We ran ωB97M-V//r²SCAN+rVV10 with a CCSD(T) cluster correction on the reaction Ge2H6(g) + H* → GeH3* + GeH4(g) (exchange with a surface group; the molecule's Ge atom gives one of its own H atoms to the leaving group, and takes the surface's) at a surface Si atom that is rebonded to a step on H-covered Si(001)-2×1 with rebonded SB steps (4.73 nm² cell) (remark: not checked against measurements; the saddle covers only part of the step) and found that its activation barrier (from the adsorbed state) is 1.72 eV, its transition-state energy (relative to the separated reactants) is 1.23 eV, its reverse barrier (from the adsorbed products) is 1.70 eV and its overall barrier (largest rise from any state to a later one, desorption included) is 1.72 eV.

We ran ωB97M-V//r²SCAN+rVV10 on the reaction O-Si(SiCl3)Cl2* + H2O → O-Si(SiCl3)Cl(OH)* + HCl (co-reactant's ligand exchange; following O-H* + Si2Cl6 → O-Si(SiCl3)Cl2* + HCl; the grafted Si is bonded to one O of the surface; SiCl3 = trichlorosilyl) on α-cristobalite SiO2(101) with 4.9 single silanols per nm² (1.63 nm² cell) (remark: r2SCAN+rVV10 missed its lab check on barriers) and found that its activation barrier (from the adsorbed state) is 0.53 eV, its transition-state energy (relative to the separated reactants) is -0.08 eV and its reverse barrier (from the adsorbed products) is 0.55 eV.